| Crystal | Symmetry | Case | Functional | Remark | Result |
|---|---|---|---|---|---|
| the gas-phase dissociative ionization e⁻ + W(CO)(PH3) → W(PH3)⁺ + CO + 2 e⁻ | - | - | B2GP-PLYP-D3(BJ)//ωB97X-D3(BJ) | not checked against measurements | thermochemical threshold energy at 0 K 8.11 eV |
| zinc monoxide (ZnO) | - | F_O–Cu_Zn center, charge +1, spin 1/2, about Cs symmetry, nucleus: Zn with 4 O at 1.96 to 2.00 Å, 3.1 Å from the atom with the most spin, mean of 2 alike | HSE | the isotropic part lacks core polarization | principal ⁶⁷Zn hyperfine value (smallest in size) -1.47 MHz; principal ⁶⁷Zn hyperfine value (middle in size) -1.64 MHz; principal ⁶⁷Zn hyperfine value (largest in size) -2.18 MHz |
| adsorbed CH2CCH2 on Mo(321) | - | - | rev-vdW-DF2 | this method missed its lab check on binding energies | harmonic free energy of adsorption at 10 Pa (200 °C) -1.79 eV; harmonic free energy of adsorption at 10 Pa (300 °C) -1.52 eV; harmonic free energy of adsorption at 10 Pa (400 °C) -1.24 eV |
| otherwise H-covered Si(001)-2×1 | - | reaction NH3(g) → NH2* + H* (dissociative adsorption; NH2 goes to the Si atom and H to the Ge atom) at the two atoms of one dimer (bare Si and bare Ge), 2.36 nm² cell | transition-state theory on ωB97M-V//r2SCAN+rVV10 with a CCSD(T) cluster correction | r2SCAN+rVV10 missed its lab check on barriers | log10 of the rate of crossing the barrier in s⁻¹ (from the gas at 1 Torr, per free site, 600 °C) 4.4; log10 of the rate of crossing the barrier in s⁻¹ (from the gas at 1 Torr, per free site, 800 °C) 4.1; log10 of the rate of crossing the barrier in s⁻¹ (from the gas at 1 Torr, per free site, 1000 °C) 3.9; log10 of the rate constant of crossing the barrier in s⁻¹ (from the adsorbed state, 400 °C) 5.7; log10 of the rate constant of crossing the barrier in s⁻¹ (from the adsorbed state, 600 °C) 7.3; log10 of the rate constant of crossing the barrier in s⁻¹ (from the adsorbed state, 800 °C) 8.3 |
| the reaction CH3CH(CH2)NCHCHNCH(CH3)CH3* → CH3CH(CH3)NCHCHNC(CH2)CH3* + H* on Ni-terminated δ-Ni2Si(100) (axes b < a < c) | - | - | optB88-vdW//rev-vdW-DF2 | the same calculation in rev-vdW-DF2 missed its lab check | activation barrier from the adsorbed reactant 0.88 eV |
| the hcp Ru(0001) / 14.7 O atoms per nm² / CsCl-type NiAl(110) junction | - | listed from the bottom up, matched at 13:7 surface cells, strained by up to 1.1%, close-packed rows parallel | r²SCAN | this method missed its lab check; an idealized interface; the parted faces rebuild; a lower structure may exist | work of separation (at the weakest cut) 2.22 J/m² |
| H interstitial in amorphous In-Ga-Zn-O (In:Ga:Zn = 1:2:1) | - | 171-atom sample no. 4 | r2SCAN + transition-state theory | a learned potential made the glass; not checked against measurements | ratio of the proton's diffusivity to the deuteron's (at 100 °C) 3.9; ratio of the proton's diffusivity to the deuteron's (at 200 °C) 3.0; ratio of the proton's diffusivity to the deuteron's (at 300 °C) 2.5; ratio of the proton's diffusivity to the deuteron's (at 400 °C) 2.2 |
| β-trisilicon tetranitride | - | H_i–P_Si center, charge +1, spin 1/2, about C1 symmetry, nucleus: P with 4 N at 1.65 to 1.66 Å, part of the defect, 3.11 Å from the atom with the most spin | DD-PBE0 on HSE06 geometries | this charge is never the stable one | net spin on the atom (in its Voronoi cell) 0.001 electrons |
| reaction [Ru(C6H5N3)(H2O)5]²⁺ ⇌ [Ru(C6H4N3)(H2O)5]⁺ + H⁺ in aqueous solution | - | ligand, in any protonation state: benzotriazole | ωB97M-V/SMD//B3LYP-D4 with 12 explicit outer waters | this method missed its lab check; the method's mean absolute error on like measurements is 1.6 log units | pKa at 25 °C 4.5; standard Gibbs energy of reaction at 25 °C 25.7 kJ/mol |
| dissociation of adsorbed CHOH into COH* and H* on Al-terminated RuAl(100) | - | - | RPBE//rev-vdW-DF2 | not checked against measurements | reaction energy (each species adsorbed separately) 0.51 eV |
| wurtzite GaN with La on 16.7% of the cation sites | - | (0001) film at 0% biaxial strain, one quasi-random Ga40La8N48 cell, single domain | DFT-LDA | the same calculation in r2SCAN+rVV10 missed its lab check | piezoelectric constant d33,f of a clamped film (along its normal) 3.61 pm/V |
| In2O3 with an amorphous structure | - | O atom (bonded to 4 In at 2.11 to 2.22 Å), defect-free, quenched sample 1 | LAK on r2SCAN geometries | such values missed their lab check; a learned potential made the glass | quadrupole coupling C_Q of ¹⁷O 1.91 MHz |
| bare WC(0001), ending in W | - | etch step NF3(g) → F (on 3 W) + NF2 (on 1 W) (NF3 breaking its N-F bond), 0.88 nm² cell | rev-vdW-DF2//r2SCAN+rVV10 | not checked against measurements | adsorption energy before reaction (negative if bound) -0.48 eV; reaction energy (from the separated reactants to the product) -3.93 eV |
| Pbcn ZrO2 (110) slab in vacuum (4 cation layers) | - | indexed on a 5.0 × 5.6 × 5.2 Å cell, with 2 H2O taken up on each face per 39 Å² cell | r2SCAN+rVV10 | not checked against measurements; the Pbcn crystal isn't quite a minimum; it may have no barrier to the lower form; only metastable | mean cation Bader charge in cation layer 1 (counted from the surface, mean of both faces) 2.68 e; mean cation Bader charge in cation layer 2 (counted from the surface, mean of both faces) 2.68 e |
| reaction IrCp(CO)2* → IrCp(CO)* + CO* on Ir(111) | - | - | RPBE//rev-vdW-DF2 | the top lies below the separated reactants or products | activation barrier from the adsorbed reactant -0.06 eV; energy of the transition state relative to the gas-phase reactant -1.43 eV |
| amorphous In-Ga-Zn oxide (In:Ga:Zn = 2:1:3) | - | In atom (bonded to 6 O; 3.04 Å from the defect) at an O vacancy holding two H (charge 0; as two H on metals; the missing O was bonded to 1 In and 2 Zn; nearest metals Zn at 2.2 Å, In at 2.2 Å, Zn at 2.4 Å, In at 2.9 Å and Zn at 3.2 Å) | r²SCAN | not checked against measurements; a learned potential made the glass; with the core hole its sign may differ | initial-state In 1s binding-energy shift (relative to its element's mean in the defect-free film) -0.01 eV; initial-state In 1s binding-energy shift (relative to the same atom without the defect) 0.10 eV |
| polar orthorhombic (Pca21) ZrO2 with Ge on 9.38% of the cation sites | - | stress-free, one quasi-random Zr29Ge3O64 cell, single domain, axis 1 the long one and 3 along the polarization as counted from fluorite | r²SCAN | not checked against measurements; the polar phase is strongly distorted | elastic constant C11 255 GPa; elastic constant C22 367 GPa; elastic constant C33 382 GPa; elastic constant C23 136 GPa; elastic constant C13 84 GPa; elastic constant C12 111 GPa |
| one Al atom on free-standing monolayer 1H-MoS2 with two S vacancies, one in each face and as close as they can be, at 4% biaxial tension | - | - | rev-vdW-DF2 on r2SCAN+rVV10 geometries | not checked against measurements | barrier to pass through the sheet from where it lands 1.73 eV |
| missing O atom near the interface of amorphous Al2O3 with amorphous SiO2 | - | 0.5 Å into the amorphous SiO2 from interface 1, at a site bonded to 1 Al + 1 Si | r²SCAN | one site in one model; the same calculation in HSE06 missed its lab check | transition level above valence band of amorphous Al2O3 (+2/0) 1.17 eV |
| amorphous-phase Ta2O5 | - | reaction Ta-O + NH3 → Ta-NH2 + H-O of one molecule with one Ta-O bond, mean over 3 typical bonds | rev-vdW-DF2 on r2SCAN+rVV10 geometries | the same calculation in r2SCAN+rVV10 missed its lab check on reaction energies; a learned potential made the glass; the search is unsure in glasses with a metal; at some sites the attacked bond doesn't fully break | reaction energy (from the free gas and the empty glass, negative if favourable) 1.27 eV |
| gas-phase ion-pair formation e⁻ + SnH2Me2 → SnH2Me⁺ + CH3⁻ + e⁻ | - | - | PBE0-D3(BJ)//ωB97X-D3(BJ) | not checked against measurements | thermochemical threshold energy at 0 K 10.05 eV |
| aqueous-phase Si-N cleavage by HF + AcOH in Si(OH)3-NH2 (SiN cluster model) | - | 3 further explicit waters, etchant at 1 mol/L, its parts already together, associative path | LC-ωPBE-D3(BJ)/SMD//B3LYP-D4 | this method missed its lab check; ωB97M-V's Si-N barriers are far below those from measured etch rates | Gibbs energy barrier at 25 °C (largest rise from the reactants or any minimum reached first) 19.5 kJ/mol; log10 of the Eyring rate per bond in s⁻¹ (25 °C, 1 mol/L of preassociated etchant) 9.4 |
| electron-induced dipolar dissociation of gaseous SiCl2Br2 into Br⁻ and SiCl2Br⁺ | - | - | PBE0-D3(BJ)//ωB97X-D3(BJ) | not checked against measurements | thermochemical threshold energy at 0 K 8.37 eV |
| Al | Fm-3m | Ni on Al's site at the coherent twin boundary on (111), relative to its site in the bulk | r2SCAN (VASP) | not checked against measurements | site energy (0.0 Å from the fault's middle, in hexagonal stacking) 0.023 eV; site energy (2.3 Å from the fault's middle, in cubic stacking) 0.083 eV; site energy (4.6 Å from the fault's middle, in cubic stacking) -0.020 eV; site energy (6.9 Å from the fault's middle, in cubic stacking) 0.001 eV |
| product-side complex on the gas-phase ligand-exchange pathway from SiCl(CH3)3 + AlH3 to SiH(CH3)3 + AlH2Cl | - | singlet | PW6B95-D3(BJ)//ωB97X-D3(BJ) | not checked against measurements | enthalpy at 298 K relative to the separated reactants -97.7 kJ/mol |
| Si(001)-(2×1), bare except at the reaction site | - | reaction SiH2Cl* → SiHCl* + H* (decomposition of an adsorbed fragment; the group's H moves to a surface Si atom that is three or more bonds from its site, and its Si atom bonds to a surface Si atom that is two bonds from its site) at the two atoms of one dimer (Si-SiH2Cl and Si-Cl), 2.36 nm² cell | RPBE//r2SCAN+rVV10 | not checked against measurements; a bare dimer is flat rather than buckled in some state | reaction energy -0.22 eV; reaction energy (to the product, at the best site found) -0.65 eV |
| a regular As-As bond near the interface of Al2O3 on As-terminated In0.5Ga0.5As(001) | - | 1.2 Å into the In0.5Ga0.5As from interface 1, the upper As-terminated (001) face of In0.5Ga0.5As against Al2O3, total charge 0, reaction: among the atoms of As-As + H2O, a step that breaks As-Al and O-H and forms As-H | HISS + transition-state theory with a kT/h prefactor | one path at one site in one model; a more direct path may be much lower; not checked against measurements | log10 of the zero-point-corrected forward rate per second (at 125 °C) 8.1; log10 of the zero-point-corrected forward rate per second (at 400 °C) 10.3; log10 of the zero-point-corrected reverse rate per second (at 125 °C) 0.2; log10 of the zero-point-corrected reverse rate per second (at 400 °C) 5.6 |
| InMo6S8 | R-3 | r2SCAN structure | r2SCAN with spin–orbit coupling | - | product ρλ of resistivity and mean free path (constant mean free path, along a) 51.2 ×10⁻¹⁶ Ω m²; product ρλ of resistivity and mean free path (constant mean free path, along c) 27.7 ×10⁻¹⁶ Ω m²; product ρλ of resistivity and mean free path (constant mean free path, from the conductivity's mean over directions) 39.9 ×10⁻¹⁶ Ω m² |
| Σ13 (510)[001] symmetric tilt grain boundary in fluorite CoSi2 | - | - | r²SCAN | may include another fault beside the boundary; a lower structure may exist; may depend on the cell's size | radius of the largest interstitial hole, to the nearest nucleus 2.35 Å |
| W (110), bare | - | bis(ethylbenzene)molybdenum adsorbed on a full inhibitor layer of butylphosphonic acid (bound by BuPO3H2 → PC4H10O3* + ½ H2; 5.4 per nm²), 1.48 nm² cell | transition-state theory on r2SCAN+rVV10 | not checked against measurements; with estimated vibrations | log10 of the rate constant of molecular desorption in s⁻¹ (150 °C) 12.1 |
| low-density a-InGaZnO4 (ρ = 5.24 g/cm³) | - | Zn atom (neighbours O at 1.86 and 1.97 Å; H at 1.57 Å; nearest metal Ga at 2.99 Å; 1.57 Å from the defect) at an O vacancy holding one H (charge -1; as H on metal; the missing O was bonded to 1 In and 2 Zn; nearest metals In at 1.7 Å, Zn at 1.8 Å, Zn at 1.9 Å, Zn at 2.5 Å and Zn at 3.2 Å) | HSE06 ΔSCF on r2SCAN geometries | not checked against measurements; a learned potential made the glass; metals trap two of the electrons, and in HSE06 such forms are almost never as stable as charge +1; without the cell's charged background, about 0.2 eV higher per unit of positive charge | core-level Zn 2p binding-energy shift (relative to its element's mean in the defect-free film) 0.55 eV |
| OH-terminated amorphous HfO2 (6.7 OH nm⁻²) | - | tetrakis(dimethylamido)hafnium adsorbed on a full inhibitor layer of 3-hexyne (bound by hexyne + H* → C6H11*; 2.5 per nm²), less one molecule per cell,, 1.19 nm² cell | transition-state theory on r2SCAN+rVV10 | not checked against measurements; one patch of a glass that a learned potential made; with estimated vibrations | Arrhenius activation energy of molecular desorption (250 °C) 0.91 eV; log10 of the prefactor of molecular desorption in s⁻¹ (250 °C) 19.1; log10 of the rate constant of molecular desorption in s⁻¹ (150 °C) 8.2; log10 of the rate constant of molecular desorption in s⁻¹ (250 °C) 10.3; log10 of the rate constant of molecular desorption in s⁻¹ (350 °C) 11.7 |